Simulation summary

tetragonal Mn5Pd4Sn3 [I4/mmm]; r2SCAN (remark: the magnetic order is undecided); magnetic moment per atom 0.36 μB per atom
orthorhombic LaMgCo2 [Pmma]; PBEsol (remark: the magnetic order is undecided); magnetic moment per atom 0.51 μB per atom
ThFe2Al3 [Cmmm]; r2SCAN; magnetic moment per atom 0.00 μB per atom
orthorhombic Ba2ZnZrS5 [Cmcm]; r2SCAN; magnetic moment per atom 0.00 μB per atom
orthorhombic V2RuGe6 [C222]; r2SCAN; magnetic moment per atom 0.00 μB per atom
monoclinic Zr2O3(CO3) [P21/c]; r2SCAN+rVV10; magnetic moment per atom 0.00 μB per atom
monoclinic CuMg3SbF5 [P21]; r2SCAN+rVV10; magnetic moment per atom 0.00 μB per atom
monoclinic LuCuS2 [P21/c]; r2SCAN+rVV10; magnetic moment per atom 0.00 μB per atom
triclinic AuTaO4 [P-1]; r2SCAN; magnetic moment per atom 0.00 μB per atom
trigonal ZnScO2 [P3m1]; r2SCAN; magnetic moment per atom 0.00 μB per atom
tetragonal spinel Cu2GeO4; r2SCAN+U; magnetic moment per atom 0.00 μB per atom
triclinic ferric phosphate [P-1]; r2SCAN+U; magnetic moment per atom 0.00 μB per atom